DFT results

Task: estimate the transition-state theory on rev-vdW-DF2//r2SCAN+rVV10 result for the reaction HfCl4 → HfCl3* + Cl* at a full inhibitor layer of bis(dimethylamino)dimethylsilane (bound by SiMe2(NMe2)2 → SiC6H17N2* + ½ H2; 0.7 per nm²) on clean (0001) facet of Co (1.47 nm² cell, gas at 10 Pa) (remark: not checked against measurements; with estimated vibrations).
Answer: Arrhenius activation energy of the surface reaction starting from the adsorbed state at 250 °C 0.28 eV, log10 of the first-order rate constant for reaction of the adsorbed species, in s⁻¹, at 250 °C 10.4, decadic logarithm of the reverse reaction rate constant, k in s⁻¹, at 250 °C 9.2 and log10 of the forward rate per site in s⁻¹ at 250 °C, ignoring the reverse reaction 4.1

Task: estimate the B3LYP-D4/C-PCM result for the second intermediate in the aqueous cleavage of the Si-N bond of SiF2-NH in the ring SiF2NH(SiH2NH)2 (a cluster model of silicon nitride) by F⁻ (3 further explicit waters, etchant at 1 mol/L, associative path; at this point: adduct).
Answer: Si–N_LG distance (LG: leaving group) 2.062 Å, internuclear separation R(Si–O) of the new bond 1.648 Å and angle between the newly bound group and the leaving group at the reaction center 89 °

Task: estimate the scalar-relativistic r2SCAN result for a free pair of neutral beryllium and xenon atoms (lowest electronic state found, positive if the Xe end is positive).
Answer: μ at 0.4 Å separation 2.87 D, μ at 0.45 Å separation 2.82 D, μ at 0.5 Å separation 3.91 D, μ at 0.6 Å separation 1.05 D, μ at 0.7 Å separation -0.72 D and μ at 0.8 Å separation 0.35 D

Q: What does a collision-limit estimate on ωB97M(2)//PBE0-D3(BJ) give for the gas-phase reaction La(SiH3)3 → La(SiH3)2 + SiH3 (remark: not checked against measurements)?
A: The log10 of an upper bound on the high-pressure rate constant in s⁻¹ at 200 °C is -7.6, the log10 of an upper bound on the high-pressure rate constant in s⁻¹ at 300 °C is -3.3 and the log10 of an upper bound on the high-pressure rate constant in s⁻¹ at 400 °C is -0.3.

Q: What does r2SCAN+rVV10 give for an O atom (in O2S; bonded to S, and to Cu of the surface; one of 2 alike) of reacted SO2Cl2 (split into O2S (on Cu) and 2 × Cl (on Cu)) on bare Cu(111) (coverage 1.14 per nm²) (remark: other products may be lower)?
A: The bond distance R(O–S) is 1.50 Å, the adsorbate–surface O–Cu bond length is 2.02 Å and the Δz above the uppermost heavy atom of the adsorbate-free surface is 2.1 Å.

Task: estimate the GGA-PBEsol result for rock salt AlN with Zn on 16.7% of the cation sites and Si on 16.7% of the cation sites (stress-free, one quasi-random Al32Zn8Si8N48 cell) (remark: the same calculation in r2SCAN+rVV10 missed its lab check).
Answer: energy above the wurtzite phase 386.7 meV per formula unit

Q: What does ωB97X-D3(BJ) give for the saddle point for the gas-phase Ga(C2H5)3 + Si2H6 → GaH(C2H5)2 + CH3CH2SiH2SiH3 ligand-exchange reaction (singlet path)?
A: The magnitude of the imaginary vibrational frequency is 319 cm-1, the Ga···Si separation in the additional bonding contact between the reactants is 2.62 Å, the Mayer bond order (MBO) of the additional Ga–Si bond linking the reactants is 0.30 and the Hirshfeld fragment charge (first reactant) is 0.10 e.

Task: estimate the r2SCAN+rVV10 result for a B atom (in B2H6; bonded to 3 H, and to Si of the surface) of reacted B2H6 (rearranged) on bare Si(100), with buckled dimers (p(2×2)) (coverage 0.85 per nm²) (remark: other products may be lower).
Answer: shortest B–H bond 1.19 Å, largest bonded B–H distance 1.34 Å, adsorbate–surface B–Si bond length 2.03 Å and Δz above the uppermost heavy atom of the adsorbate-free surface 1.8 Å

Q: What does r2SCAN-D4//ωB97X-D3(BJ) give for the gas-phase dissociative ionization e⁻ + Mo(CO)3(PH3) → Mo(CO)2(PH3) + CO⁺ + 2 e⁻ (remark: not checked against measurements)?
A: The thermochemical threshold at 0 K is 15.99 eV.

Task: estimate the scalar-relativistic CCSD(T) result for an isolated pair of neutral Cd and Pt atoms (lowest electronic state found, relative to the separate atoms) (remark: not checked against measurements; lacks spin-orbit coupling, which matters here).
Answer: interaction energy ΔE_int at 1.1 Å 191.0 eV, interaction energy ΔE_int at 1.2 Å 123.8 eV, interaction energy ΔE_int at 1.3 Å 80.40 eV, interaction energy ΔE_int at 1.4 Å 52.04 eV, interaction energy ΔE_int at 1.5 Å 33.29 eV and interaction energy ΔE_int at 1.6 Å 20.84 eV

Q: What does PBEsol + Landauer transport give for the extrinsic stacking fault on (1 1 1) with displacement vector 1/6[1 1 -2] on each of two planes in fcc Rh (remark: the same calculation in r2SCAN missed its lab check)?
A: The RA product is 0.0710 fΩ m², the mean electron reflection probability is 13.5 % and the ballistic Landauer conductance per unit area is 1.903 ×10¹⁵ S/m².

Q: What does ωB97M(2)//PBE0-D3(BJ) give for the gas-phase reaction GeCl → Ge + Cl?
A: The bond dissociation enthalpy (BDE) at 298 K is 386.6 kJ/mol.

Q: What does r2SCAN ΔSCF give for a metal with a share of the trapped electrons at an O vacancy holding one H (charge -1; with two electrons trapped on metals) in amorphous 1:3:2 indium-gallium-zinc oxide (remark: not checked against measurements; a learned potential made the glass; most sites may ionize in a larger cell; some sites include a lasting rearrangement of the glass; most sites are probably less stable than at charge +1)?
A: The 1σ width of the Zn 2p core-level shift (CLS) distribution for the 5 sites where that species is Zn is 0.52 eV.

Q: What does r2SCAN+rVV10 give for a freestanding (001)-oriented nonpolar Pbcn HfO2 thin film with a thickness of 6 cation layers (indexed on a 4.9 × 5.7 × 5.2 Å cell, bare) (remark: not checked against measurements; the k-mesh can miss a band edge)?
A: The energy from the valence band maximum to the vacuum level (average of both surfaces) is 6.85 eV, the mean electron affinity of the two faces is 2.73 eV and the theoretical energy gap (counting any surface states) is 4.12 eV.

Task: estimate the r²SCAN result for an O atom (bonded to 3 In and 1 Zn at 2.04 to 2.28 Å) in amorphous 3:1:1 indium-gallium-zinc oxide (defect-free, quenched sample 4) (remark: such values missed their lab check; a learned potential made the glass).
Answer: ¹⁷O quadrupolar coupling constant C_Q 2.62 MHz and quadrupolar asymmetry parameter η_Q 0.65

Task: estimate the ωB97M-V//r2SCAN+rVV10 result for an inhibitor layer of hexamethyldisilazane (bound by SiMe3(NHSiMe3) + H* → SiC3H9* + SiC3H11N) on a-Al2O3 slab with 7.2 surface OH per nm² (1.11 nm² cell) (remark: r2SCAN+rVV10 missed its lab check on layers' densities and losses; one patch of a glass that a learned potential made; the slab has a lower form; this layer may not form).
Answer: ΔE per molecule added, θ = 0 → 0.9 nm⁻² -0.92 eV, ΔE per molecule added, θ = 0.9 → 1.8 nm⁻² -0.99 eV, ΔE per molecule added, θ = 1.8 → 2.7 nm⁻² -0.88 eV and ΔE per molecule added, θ = 2.7 → 3.6 nm⁻² -0.24 eV

Task: estimate the CCSD(T)//ωB97X-D3(BJ) result for the gas-phase ion-pair formation e⁻ + WClBr3 → WClBr2⁺ + Br⁻ + e⁻ (remark: not checked against measurements; a ground state's spin is unsure).
Answer: thermochemical threshold at 0 K 7.97 eV

Task: estimate the scalar-relativistic LDA result for a free pair of neutral helium and neon atoms (lowest electronic state found, relative to the separate atoms) (remark: the same calculation in r2SCAN missed its lab check on noble gases' repulsion below 80 eV).
Answer: interaction energy ΔE_int at 2 Å 0.050 eV, interaction energy ΔE_int at 2.2 Å -0.001 eV and interaction energy ΔE_int at 2.4 Å -0.014 eV

Q: What does r2SCAN on HSE06 geometries give for a vacant C site paired with O at the C position in 4H-SiC (4H polytype, charge +1, spin 1/2, on the hexagonal site of C and the quasi-cubic site of C, about Cs symmetry, nucleus: Si with 2 C at 2.02 to 2.03 Å and 3 Si at 2.35 to 2.63 Å, 2.62 Å from the atom with the most spin)?
A: The local spin population from Voronoi analysis is 0.099 electrons.

Q: What does PBEsol ΔSCF on r2SCAN+rVV10 geometries give for a surface O atom (bonded to H and Ga; donating an H bond to O; level with the surface's top heavy atom) of amorphous InGaZnO4 with 6.9 OH per nm² (remark: its lab check passed, but had no case like this; one small patch, and a learned potential made the glass; the surface is metastable, as it has a lower form)?
A: The O 1s photoelectron peak position on a vacuum-referenced binding-energy scale calibrated with one experimental line is 536.08 eV and the O 1s core-level shift with respect to the substrate line is 1.43 eV.

Q: What does PBE0-D3(BJ)//ωB97X-D3(BJ) give for the gas-phase dissociative electron attachment e⁻ + AlCl(NMe2) → Al(NMe2) + Cl⁻ (remark: not checked against measurements)?
A: The thermochemical threshold at 0 K is -0.09 eV.

Q: What does ωB97X-D3(BJ) give for an intermediate in the gas-phase ligand-exchange reaction HfCl4 + BH3 → HfHCl3 + BH2Cl (singlet, with both the old and the new bonds)?
A: The B–Cl separation for the bond created by the reaction is 1.93 Å and the B-Cl Mayer bond order (bond formed by the reaction) is 0.79.

Q: What does ωB97M-V/SMD//B3LYP-D4 give for the Si-Si bond-breaking attack of HF2⁻(aq) on the SiH2(OH)-Si(OH)3 cluster model of silicon (3 further explicit waters, etchant at 1 mol/L, associative path) (remark: this method missed its lab check; in ωB97M-V/SMD it lies below a neighboring minimum, so is no barrier from that side)?
A: The ΔG‡ of TS4 (H transfer) measured from the separated reactants at 25 °C is 49.3 kJ/mol.

Task: estimate the ωB97X-D3(BJ) result for gaseous TaOBr⁺ (doublet, cation of: bromooxotantalum).
Answer: harmonic frequency ω_1 (of 3 modes, lowest first) 205 cm-1, harmonic frequency ω_2 (of 3 modes, lowest first) 330 cm-1 and harmonic frequency ω_3 (of 3 modes, lowest first) 1107 cm-1

Task: estimate the r2SCAN+rVV10 result for CoCp2 adsorbed on Si0.5Ge0.5(100)-(2×1), with one Cl on each dimer atom (coverage 0.82 per nm², intact) (remark: the gap nearly closes, so it's sensitive to the cell and method; one random arrangement of the alloy).
Answer: energy cost of deforming the surface to its adsorbed geometry 0.06 eV, E(adsorbate in adsorbed geometry) − E(relaxed free adsorbate) 0.07 eV, interaction energy of the deformed adsorbate and surface -1.11 eV and change in nonlocal dispersion energy on adsorption -0.39 eV

Q: What does rev-vdW-DF2//r2SCAN+rVV10 give for the reaction Si(OH)(OtBu)3 → Si(OtBu)3* + OH* (Si(OH)(OtBu)3 = tris(tert-butoxy)(hydroxy)silane) on clean (110) facet of W (1.13 nm² cell) (remark: not checked against measurements)?
A: The E(adsorbed products) − E(separated reactants) is -2.13 eV.

Q: What does r2SCAN+rVV10 give for a free-standing (10-11) film of 2 cation layers cut from hexagonal (P-3m1) La2O3 (indexed on a 3.9 × 3.9 × 6.1 Å cell, bare) (remark: this method missed its lab check; the film left that phase as it relaxed, and what it became depends on the search)?
A: The relative change in interlayer spacing from the bulk value for cation layers 1 and 2 (layer 1 at the surface, mean of the two faces) is -80.0 %.

Task: estimate the PBE0-D3(BJ) on a saddle from the learned potential OrbMol-v2 result for the gas-phase reaction RuO4 + Si(OH)3(Si(OH)3) → RuO2(OSi(OH)3)2 (second reactant: a molecular model of an oxygen vacancy, which is an Si-Si bond; surface modeled: silica) (remark: not checked against measurements; DFT didn't confirm this saddle).
Answer: relative electronic energy ΔE of the singlet TS (separated reactants as zero) 3.5 kJ/mol

Task: estimate the r2SCAN with HSE06 band edges result for interstitial Ta in alpha-quartz GeO2 (remark: a lower state may be missing; spin-orbit coupling matters here, and is left out; less sure for a partly filled d or f shell; an unsure finite-size correction; a charge may not be stable; the host's gap may be too narrow; the guest may have taken a host atom's site).
Answer: charge-state transition level (+5/+4) referenced to the VBM 1.04 eV, charge-state transition level (+5/+4) under the CBM 4.44 eV, charge-state transition level (+4/+3) referenced to the VBM 1.09 eV and charge-state transition level (+4/+3) under the CBM 4.40 eV

Task: estimate the PBEsol ΔSCF on HSE06 geometries result for an O atom (bonded to 2 Hf at 2.10 to 2.33 Å and 2 Zr at 2.11 to 2.23 Å; 2.1 Å from the defect's centre; 3.0 Å into the orthorhombic Hf0.5Zr0.5O2 from the interface) at interstitial H (charge -1; 3.4 Å into the orthorhombic Hf0.5Zr0.5O2 from the interface) in a stack of o-Hf0.5Zr0.5O2(100)/a-SiO2 heterostructure (remark: atoms' shifts narrowly missed their lab check; one small model of the interface; the alloy is an ordered stand-in).
Answer: O 1s binding energy shift with respect to the same atom without the defect -0.19 eV, O 1s binding-energy shift excluding final-state screening, vs. the same atom with no defect -0.18 eV and ΔE_B^final(O 1s), screening term only, vs. the same atom without the defect -0.01 eV

Task: estimate the PBEsol ΔSCF on HSE06 geometries result for a Si atom (bonded to 2 O at 1.63 Å, 1 Ge at 2.34 Å and 1 Si at 2.34 Å; 0.6 Å into the Si0.5Ge0.5 from the Si0.5Ge0.5/SiO2 interface at the channel's upper face) in a stack of HfO2/SiO2 on Si0.5Ge0.5(001) strained to Si (remark: atoms' shifts narrowly missed their lab check; one small model of the interface; the alloy is an ordered stand-in; the frozen core made Si's shifts 12% too large in test molecules).
Answer: Si 2p chemical shift from the average binding energy in the bulk-like region of the Si0.5Ge0.5 1.37 eV, initial-state contribution to the Si 2p core-level shift relative to the mean line inside the Si0.5Ge0.5 0.63 eV and total minus initial-state Si 2p core-level shift (both relative to the mean line inside the Si0.5Ge0.5) 0.74 eV

Task: estimate the ωB97M-V/SMD//B3LYP-D4 result for Si-O hydrolysis aided by F⁻ (aqueous, SiO2 modeled as the cluster SiF3-OSiH3) (3 further explicit waters, etchant at 1 mol/L, associative path) (remark: this method missed its lab check).
Answer: Gibbs free energy barrier at 25 °C (largest rise from the reactants or any preceding minimum) 60.3 kJ/mol and log10 of the pseudo-first-order Eyring rate constant per bond in s⁻¹ at 25 °C and 1 mol/L etchant 2.2